Calculated properties

Cu₂ZnIn₂Se₂S₃ (Cm, #8) by DFT (PBEsol) -> shear modulus (Hill average) 26.02 GPa, Young's modulus (Hill average) 69.47 GPa, highest zone-centre vibration of the computed cell 326.4 cm⁻¹, energy of mixing from Cu2ZnIn2S5 and Cu2ZnIn2Se5 in the Cm structure 3.196 meV/atom, Poisson's ratio (Hill average) 0.335, longitudinal speed of sound in a polycrystal 4.501 km/s
ordered In₀.₂Al₀.₈As₀.₆P₀.₄ (Imm2, #44) by LAK -> hole mass (harmonic mean over directions) 0.361 m_e